Calculated properties

BaSr3As2 in P-3m1
functional: a learned potential, on slabs that it relaxed and DFT didn't
average surface energy of the equilibrium crystal shape from slabs relaxed with a machine-learned potential rather than DFT: 0.36 J m-2
surface area share of the dominant form in the equilibrium morphology (slabs relaxed by ML potential, not DFT): 33 %
equilibrium crystal shape (ECS) flatness (slabs relaxed by ML potential, not DFT): 1.91
elongation of the Wulff construction from slabs optimized with a machine learning interatomic potential but not with DFT: 1
sphericity Ψ of the Wulff construction from slabs optimized with a machine-learned interatomic potential and not with DFT: 0.83